Computed values

At the DFT (r2SCAN) level, the ordered In$_{0.5}$Ga$_{0.5}$As$_{0.5}$Sb$_{0.5}$(11$\bar{2}$0) surface in R3m, no. 160 (6.5 Å film) shows a calculated band gap E$_{g}$ of 0.37 eV.
At the DFT (r2SCAN) level, the (010) surface of TiW7 in Cmmm (11.2 Å film) shows an average distance from each atom to its closest neighbor of 2.697 angstrom, a film thickness measured between the outermost atomic centers of 9.145 angstrom and a shortest interatomic distance of 2.670 angstrom.
At the r²SCAN+D3(BJ) level, O$_{3}$Sn$_{2}$Zn in P2$_{1}$/m, no. 11 shows a bulk modulus of 36 GPa.
According to rev-vdW-DF2, a nanosheet of ordered HfSSe$_{0.5}$Te$_{0.5}$ in Pm, no. 6 (1 layer) has a WF of 5.06 eV.
According to PET-OMat-S (machine-learned potential), the As$_{2}$HfNi$_{4}$(001) surface in P4$_{2}$/mnm, no. 136 (5.6 Å film) has a surface energy per unit area of 1.56 J/m².
According to DFT (PBEsol), GaInS$_{3}$ in Cm, no. 8 has an electron band mass of 0.21 m_e.
At the rigid-ion Morse (force field) level, the (100) surface of ZrTiO4 in Pmn21 (5.8 Å film) shows a surface energy per unit area of 0.63 J/m².
According to DFT (PBE), a C dopant on a N site in ordered Ga$_{0.5}$Al$_{0.5}$N in R$\bar{3}$m, no. 166 (12.5% C) has a lattice parameter a of 2.970 angstrom, a c lattice constant of 14.54 angstrom, an average distance from the dopant site to its 6 nearest neighbors of 2.097 angstrom and an atomic volume change ΔΩ/Ω$_{0}$ of 1.847 %.
At the SCAN level, a (001) film of TiSi2 (about 9 Å thick, with Hf for the outermost Ti) shows a WF of 3.65 eV.
At the WC level, the (11-20) surface of SnSiGe2 in R3m (4.1 Å film, hydrogen-capped) shows an EA of 2.96 eV.
At the DFT (PBEsol) level, neutral Sb on the Al site (next to 4 As) in ordered AlP$_{0.4}$As$_{0.4}$Sb$_{0.2}$ in Imm2, no. 44 (30-atom cell, from the pure elements) shows a ΔE$_{f}$ of 2.50 eV.
At the HSE06@PBE level, InGaAlP3 in P3m1 shows a calculated smallest direct gap of 1.945 eV.
According to DFT (LDA), the FeRu(110) surface in P4/mmm, no. 123 (9.1 Å film) (remark: doubtful) has a calculated band gap E$_{g}$ of 0.00 eV.
At the EAM (force field) level, the (11-20) surface of PdAu in R-3m (5.7 Å film) shows a surface energy per unit area of 1.42 J/m².
At the DFT (PBEsol) level, ScInO3 in R32 shows an electron band mass of 0.33 m_e.
At the DFT (PBEsol) level, C$_{3}$Ge$_{5}$ in Cm, no. 8 shows a volume of 14.4 Å³/atom.